DFT results

a Si dangling bond (backed by three O) with added S near the interface of SiO2 on Si(110), 4.3 Å into the amorphous SiO2 from interface 2; TASK (remark: one site in one model; shallow levels aren't counted; a lower structure may be missing); thermodynamically stable charge state with the Fermi level at the Si valence band maximum: 0.00 e; q at E_F = E_CBM of Si: -1 e
a Si vacancy near the interface of Al2O3 on Si(001), 3.0 Å into the Si from interface 2, the lower (001) face of Si against Al2O3, at a site bonded to 4 Si; HSE06 (remark: one site in one model; shallow levels aren't counted; a nearby site is lower; a lower state of another sort isn't counted; includes a wider rearrangement of the stack; a broken-symmetry spin state); thermodynamically stable charge state with the Fermi level at the Si valence band maximum: 1 e; q at E_F = E_CBM of Si: -2 e
silicon monovacancy near the interface of HfSiO4 with the (001) face of silicon, 1.8 Å inside the Si from Si/HfSiO4 interface 1 (top (001) face of Si), site with 4 bonds to Si; r²SCAN (remark: one site in one model; shallow levels aren't counted; a nearby site is lower; a lower state of another sort isn't counted; the defect moves or rebonds away from this site; includes a wider rearrangement of the stack; its rebonding leaves an atom further out short of a bond); thermodynamically stable charge state with the Fermi level at the Si valence band maximum: 1 e; q at E_F = E_CBM of Si: -2 e
H_i near the interfaces of the ZrO2/SiO2/Si(001) stack, depth 1.4 Å into a-ZrO2 from the second SiO2–ZrO2 interface (interface 3), q = +1: 1 O neighbours, q = -1: 2 Zr neighbours; HISS (remark: one site in one model; shallow levels aren't counted); thermodynamically stable charge state with the Fermi level at the Si valence band maximum: 1 e; q at E_F = E_CBM of Si: -1 e